Calculated properties

* (010)-oriented Ho3O4Cl surface [Cmcm, #63]: r2SCAN+rVV10 surface formation energy 1.27 J m⁻²
* (01-15)-oriented YNa2KI6 surface [R3, #146]: r2SCAN+rVV10 surface formation energy 0.22 J m⁻²
* (210)-oriented UNiBa2O6 surface [Fm-3m, #225]: r2SCAN+U surface formation energy 1.01 J m⁻²
* (001)-oriented In2BiSe4I surface [Pnma, #62]: r2SCAN+rVV10 surface formation energy 0.24 J m⁻²
* (01-11)-oriented germanium ditelluride surface [P-3m1, #164]: r2SCAN+rVV10 surface formation energy 0.35 J m⁻²
* (213)-oriented MnNa2GeS4 surface [I-4, #82]: r²SCAN (remark: perhaps lowered by a distortion) surface formation energy 0.52 J m⁻²
* MnFe3Si4 [R3], (02-21) surface: r²SCAN surface formation energy 2.05 J m⁻²
* (01-12)-oriented Ga2CuSc3 surface [P-3m1, #164]: r²SCAN surface formation energy 1.42 J m⁻²
* (001)-oriented ordered Mg0.5Cd0.5 surface [Pmma, #51]: r²SCAN surface formation energy 0.64 J m⁻²
* (0001)-oriented Mn3Ge2 surface [R-3m, #166]: r²SCAN surface formation energy 1.34 J m⁻²
* (110)-oriented Mg2Th surface [Fd-3m, #227]: r²SCAN surface formation energy 1.08 J m⁻²
* (110)-oriented ordered Ta0.5Nb0.5O2 surface [C2/m, #12]: r²SCAN surface formation energy 1.10 J m⁻²
* Ca3PI3 [I4132], (110) surface: r²SCAN surface formation energy 0.29 J m⁻²
* MnPt2Al4 [R-3m], (0001) surface: r²SCAN surface formation energy 1.59 J m⁻²
* (11-21)-oriented CS2O3F2 surface [P3_121, #152]: r2SCAN+D4 surface formation energy 0.14 J m⁻²
* (110)-oriented cadmium diphosphide surface [Pna2_1, #33]: r2SCAN+rVV10 surface formation energy 0.74 J m⁻²
* (101)-oriented Er2SrS4 surface [Pnma, #62]: r²SCAN surface formation energy 0.80 J m⁻²
* Y3Cu2 [P4/mbm], (201) surface: r²SCAN surface formation energy 1.11 J m⁻²
* (210)-oriented AuBa surface [Pnma, #62]: r²SCAN surface formation energy 0.47 J m⁻²
* LaMnB [P4/nmm], (001) surface: r²SCAN surface formation energy 0.50 J m⁻²
* (010)-oriented Mn3Se2S4 surface [P2_1/c, #14]: r²SCAN surface formation energy 0.37 J m⁻²
* alpha-TeO2 [P41212], (101) surface: r²SCAN surface formation energy 0.36 J m⁻²
* Cs3AuSn4 [Pmmn], (110) surface: r²SCAN (remark: may be polar) surface formation energy 0.23 J m⁻²
* (100)-oriented Bi2TlNa surface [P4/mmm, #123]: r²SCAN surface formation energy 0.28 J m⁻²
* (102)-oriented Ga2MgGeN4 surface [I-42m, #121]: r²SCAN surface formation energy 2.03 J m⁻²
* K2NaOBr [P4/mmm], (110) surface: r²SCAN surface formation energy 0.37 J m⁻²
* (0001)-oriented Mg2CaAs2 surface [P-3m1, #164]: r²SCAN surface formation energy 0.71 J m⁻²
* (100)-oriented Rh2CaO4 surface [Pnma, #62]: r2SCAN+rVV10 surface formation energy 1.73 J m⁻²
* V3Cr2Ga [P-3m1], (01-12) surface, no spin: GGA-PBEsol surface formation energy 2.83 J m⁻²
* (010)-oriented GaMgAgSe3 surface [Cm, #8]: r2SCAN+rVV10 surface formation energy 0.45 J m⁻²
* (001)-oriented Au3PSe4 surface [Pmn2_1, #31]: r²SCAN (remark: perhaps lowered by a distortion) surface formation energy 0.05 J m⁻²
* (201)-oriented Y2O4 surface [C2/m, #12]: r²SCAN surface formation energy 1.08 J m⁻²